Calculated properties

## Cs2RbCuSiTe4 in Cm
r2SCAN results
calculated smallest direct gap: 1.25 eV